{"formula": "Ti4SnN2O", "sg": "P-6m2", "case": "(11-20) surface, 6.1 Å film", "xc": "DFT-LDA", "density of electronic states g(E) within roughly 0.2 eV on either side of the Fermi level [states/eV per atom]": 0.722}
{"formula": "Cd4GeSe6", "sg": "Cc", "case": "Sb substituting for Se (site 1 of 6), 1 in 24", "xc": "GGA-PBEsol", "remark": "doubtful", "net μ_spin per cell [μB]": 0.333, "largest atomic spin magnetic moment [μB]": 0.072}
{"formula": "CdZn4SeTe4", "sg": "Imm2", "case": "(100) surface, 6.4 Å film", "xc": "BEEF-vdW", "calculated E_gap [eV]": 1.7}
{"formula": "RbHI2", "sg": "I4/mcm", "xc": "vdW-DF-cx", "Hill shear modulus [GPa]": 5.03, "VRH Young's modulus [GPa]": 13.01, "elastic stiffness constant C11 [GPa]": 21.08, "elastic stiffness constant C12 [GPa]": 10.49, "elastic stiffness constant C13 [GPa]": 6.21, "elastic stiffness constant C33 [GPa]": 12.13}
{"formula": "sodium strontium orthoborate", "sg": "#14", "case": "neutral missing B atom, periodic cell with 48 atoms", "xc": "HSE", "calculated HOMO-LUMO gap [eV]": 2.270, "net μ_spin per cell [μB]": 3, "largest atomic spin magnetic moment [μB]": 0.991}
{"formula": "Ca₂Cu₂PAs", "sg": "#187", "case": "neutral Cu antisite on the Ca site, periodic cell with 24 atoms", "xc": "HSE", "density of electronic states g(E) within roughly 0.4 eV on either side of the Fermi level [states/eV per atom]": 0.103}
{"formula": "ScAuAg", "case": "(100) slab, t ≈ 9 Å, outermost Ag atoms replaced with Cu", "xc": "HISS+SOC", "density of electronic states g(E) within roughly 0.2 eV on either side of the Fermi level [states/eV per atom]": 0.358}
{"formula": "Y₂Sc₃In₂N₇", "sg": "#160", "case": "substitutional Hf impurity at the Sc site (site 3 of 3), 1-in-9 replacement", "xc": "HSE", "calculated max. energy gap near EF [eV]": 1.414, "calculated HOMO-LUMO gap [eV]": 0.000}